At the GGA-PBEsol level, Co3GeSi2 (Cmmm) (-1% biaxial strain in the (010) plane) shows a cell volume per atom of 11.0 A^3/atom.

At the CHGNet 0.3.0 (machine-learned potential) level, SnOS (No. 198) shows an arithmetic mean of the Voigt and Reuss shear moduli of 35.51 GPa, a Young's modulus (Voigt–Reuss–Hill average) of 95.80 GPa, a C11 of 151.4 GPa, a C12 of 82.63 GPa, a C44 of 36.28 GPa and a polycrystalline Poisson's ratio ν (Hill average) of 0.349.

At the RPBE level, TaSiC2 (P63mc) (remark: doubtful: it includes the strain energy of another functional's geometry) shows a ΔEf of 0.08 eV per atom.

At the GGA-PBE level, Y2HfTiO7 (No. 12) (C2/m order with 0% unlike pairs) shows a relative energy vs. Cm ordering of 10.09 meV per atom.

At the PW91 level, a free-standing 2D crystal of BiInSeTe2 shows a calculated band gap of 0.43 eV.

According to r²SCAN, MgVAsO6 (No. 8) (at 4.5 GPa) has a cell volume per atom of 10.3 A^3/atom.

According to GGA-PBE, Ba2FeNbO6 (P4/mmm) (+3% biaxial strain in the (001) plane, other dimensions held) (remark: not the ground state) has a magnetization M of 0.45 μ_B/atom.

According to GGA-PBEsol, Ta3Nb3AsP5 (No. 8) (-3.6% uniaxial strain along [001], other dimensions held) has a calculated band gap of 0.00 eV.

According to r²SCAN, ZrPb4Ge5 (No. 82) has a density of 6.778 g/cm^3, a mean nearest-neighbour (NN) spacing of 2.708 angstrom, a lattice constant a of 9.980 angstrom, a unit cell dimension c of 6.312 angstrom and an average Zr-site bond length (4 nearest neighbors) of 2.670 angstrom.

At the PBE+D3 level, In2SeS (No. 160) shows a calculated minimum direct band gap of 0.494 eV.

According to GGA-PBE, ZrTiN2 (No. 187) has a ΔEf of -1.33 eV per atom.

At the MACE-MPA-0 (machine-learned potential) level, RuNi3Ge2Si2 (No. 6) (-3% biaxial strain in the (001) plane) shows an E_strain of 17.94 meV per atom and an average in-plane stress (tensile positive) of -7.457 GPa.